At the r2SCAN+U level, FeV3O8 (Cm) shows a square root of the per-axis mean-square displacement (MSD) of Fe at 298 K of 0.066 Å, a square root of the per-axis mean-square displacement (MSD) of V at 298 K of 0.063 Å and a square root of the per-axis mean-square displacement (MSD) of O at 298 K of 0.083 Å. According to r2SCAN, the 193Ir Mössbauer spectrum of NiIrGa2 (P4/mmm) has a QS(Ir) of 0.60 mm/s, a Vzz(Ir) of 3.88 ×10²¹ V/m² and an Ir quadrupolar asymmetry parameter ηQ of 0.00. According to r2SCAN with HSE06 band edges, an Al substitutional on Zn (Al_Zn) in B2 O6 Ti1 Zn1 (#14) (growth conditions most conducive to defect formation) (remark: further charges may be stable) has a formation energy E_f of the defect with charge 0 for a Fermi level at the top of the valence band of -0.01 eV. At the HSE06 + spin-orbit coupling level, conduction-band electrons in Au1 Ca1 P1 (#194) shows a maximum power factor per unit relaxation time (PF/τ) for Seebeck magnitudes ≥ 100 μV/K at 300 K of 11 ×10¹⁰ W/(m K² s). According to r2SCAN+rVV10 with HSE06 band edges, hcp Er(0001) on a rhombohedral ZnSnF6(01-12) substrate (remark: this method failed a lab check: a barrier's change between two metals on one substrate; 4f levels left out) has a ΦBn of 0.25 eV. According to r2SCAN + spin-orbit coupling, conduction-band electrons in Ag1 Au1 In2 O4 (#187) (remark: The undoped crystal's own electrons and holes change the coefficient by 10 μV/K or more up to 10²⁰ per cm³ at 300 K, up to 10²⁰ at 600 K and up to 10²⁰ at 900 K, and the second set's often at heavier doping and lower temperature too. Those values, of which some even have their sign reversed, hang on the overlap, and on giving electrons and holes the same relaxation time. r2SCAN can close a real gap. HSE06 gives these bands a gap of 0.59 eV) has a Seebeck coefficient at 900 K and a carrier concentration of 1e+20 cm⁻³ of -9 uV/K. According to r2SCAN with HSE06 band edges, C on O's site in BaNb2O6 (Pbam) (site 4h at 0.2 0.54 0.5, in the growth that favours it most) (remark: further charges may be stable) has a formation energy E_f of the defect with charge +3 for a Fermi level at the top of the valence band of -4.56 eV, a formation energy E_f of the defect with charge +2 for a Fermi level at the top of the valence band of -2.08 eV, a formation energy E_f of the defect with charge 0 for a Fermi level at the top of the valence band of 4.36 eV, a formation energy E_f of the defect with charge -1 for a Fermi level at the top of the valence band of 7.61 eV and a formation energy E_f of the defect with charge -2 for a Fermi level at the top of the valence band of 9.78 eV. According to r2SCAN + spin-orbit coupling, B1 Fe1 Ni2 (#62) has a Fe orbital moment for magnetization along the b axis of 0.051 Bohr magnetons, a mL(Fe) with spins along the c direction of 0.057 Bohr magnetons and a mL(Ni) with spins along the c direction of 0.017 Bohr magnetons. At the r2SCAN level, monoclinic SrAl2O4 shows a RI for light linearly polarised in the direction θ = 20° (from z), φ = 180° (from x) of 1.658 and a RI for light linearly polarised in the direction θ = 70° (from z), φ = 0° (from x) of 1.669. According to r2SCAN, the Mössbauer hyperfine parameters of 197Au in Ag2 Al1 Au4 Ba2 (#139) has a QS(Au) of -2.66 mm/s, a Vzz(Au) of -24.9 ×10²¹ V/m² and an Au quadrupolar asymmetry parameter ηQ of 0.21. According to r2SCAN+rVV10 with HSE06 band edges, Bi2Se3 monolayer/AuAl2(111) (remark: this method failed a lab check: a barrier's change between two contacts, against spectra) has a ΦBn of -1.138 eV. According to r2SCAN, TaRuIrGa (I-4m2) has a Vzz(Ir) of 11.7 ×10²¹ V/m², an Ir quadrupolar asymmetry parameter ηQ of 0.00, an Ir quadrupolar coupling constant CQ (absolute value) of 230 MHz and a highest NQR transition frequency for Ir of 115 MHz.